First-principles data

rearranged form of amorphous SiO2 with OH, one impact of a neutral 25 eV Ar atom, incident along the normal, on a line that passes 1.06 Å from O 2.2 Å below the top and 1.50 Å from Si 2.4 Å below the top, slab at 0 K
functional: r2SCAN molecular dynamics
remark: not checked against measurements; a longer run might end differently; one trajectory, not a mean; a learned potential made the glass
number of the slab's bonds left broken: 0.00

Si(111):H (one H per top Si atom) after exchange of 5.2 H per nm² for F, one impact of a neutral 25 eV Ar atom, normal incidence at 0 K, aimed 0.1 Å off the highest Si, the path missing an H 1.5 Å above the top by 0.10 Å and a top-level Si by 0.10 Å
functional: r2SCAN molecular dynamics
remark: not checked against measurements; one trajectory, not a mean
number of the slab's bonds left broken (between the atoms that remain, after relaxing): 3
number of new bonds in the slab (between the atoms that remain, after relaxing): 7